Computed values

According to r2SCAN, an O atom (bonded to 1 In, 1 Ga and 2 Zn; to 1 In, 1 Ga and 1 Zn without the defect; 3.06 Å from the defect) at interstitial H (charge -1; as a hydroxyl; nearest metals Zn at 2.4 Å, Ga at 2.5 Å, Ga at 2.7 Å, Zn at 2.9 Å and Zn at 2.9 Å) in InGaZnO4 (amorphous) (remark: not checked against measurements; a learned potential made the glass; it may ionize in a larger cell; metals trap two of the electrons, and in HSE06 such forms are almost never as stable as charge +1; without the cell's charged background, about 0.2 eV higher per unit of positive charge; with the core hole its sign may differ) has an initial-state O 1s binding-energy shift (relative to its element's mean in the defect-free film) of 0.49 eV and an initial-state O 1s binding-energy shift (relative to the same atom without the defect) of 0.22 eV.